{"formula": "amorphous InGaZnO4 quenched at 3 K/ps", "case": "O atom (neighbours In at 2.09 Å (which has 4 O), In at 2.16 Å (6 O), In at 2.17 Å (6 O), In at 2.39 Å (6 O)), defect-free, quenched sample 3", "xc": "r2SCAN ΔSCF", "remark": "not checked against measurements; a learned potential made the glass", "O 1s core-level binding energy shift relative to the O average in the defect-free film [eV]": -0.43}